formula & case & functional & remark & log10 of the uptake selectivity for Ru(0001) over SiO2 (ratio of rates) at 150 °C & log10 of the uptake selectivity for Ru(0001) over SiO2 (ratio of rates) at 250 °C & log10 of the uptake selectivity for Ru(0001) over SiO2 (ratio of rates) at 350 °C \\
\hline
bare ruthenium(0001) versus amorphous SiO2, OH coverage 4.1 nm⁻² & initial uptake of hydridodimethylaluminium with no inhibitor, precursor supplied at 10 Pa & transition-state theory on rev-vdW-DF2//r2SCAN+rVV10 (no better than guessing on published processes) & this method missed its lab check on sticking probabilities; first steps on ideal surfaces, not a film's selectivity; one patch of a glass that a learned potential made; the slab has a lower form; this approach missed its lab check on selectivity; uptake on Ru(0001) may be too high & 0.0 & 0.0 & 0.0 \\